Computed values

- LaCuSi in P63/mmc, -4.5% uniaxial strain along [11-20]: DFT (PBEsol) calculated energy gap 0.00 eV